- MnTe in Cmc21, +2.4% uniaxial strain parallel to [100]: PBEsol distance from Te to its farthest first-shell neighbor 2.672 angstrom
- BaBe2As2 in I4/mmm: SCAN orientationally averaged effective hole mass (harmonic average) 0.180 mₑ
- CaO2 in Cmcm: PBEsol atomic volume 13.9 Å3/atom
- zinc-blende AlP, (111) plane strained biaxially by +3%: PBEsol theoretical minimum direct band gap 2.474 eV; vs experiment: unstrained AlP (zincblende, F-43m): smallest direct gap 3.62 eV (300 K, excitonic gap, photoluminescence)
- ordered Ag2MgIn0.5Ga0.5 in P4/mmm: r2SCAN+SOC mean density of states in a window of roughly ±0.2 eV centred on EF 0.195 states/eV per atom
- SnHfO4 in Pmmm, same cell size and shape as SnGeO4: HSE06 lowest optical-branch frequency at the BZ center (negative for an imaginary mode) -151.6 cm-1
- LaAuAl in P-62m: SevenNet-0 (machine-learned potential) C44 16.58 GPa, ν_VRH 0.411, polycrystalline longitudinal sound velocity 3.297 km s⁻¹, transverse elastic wave velocity in the polycrystal 1.279 km s⁻¹, Debye temperature (elastic) 150.3 K
- ordered Cd0.5Hg0.25Zn0.25Se0.75S0.25 in Pmm2, (001) plane strained biaxially by +2.4%: M06-SX theoretical band-gap energy 1.31 eV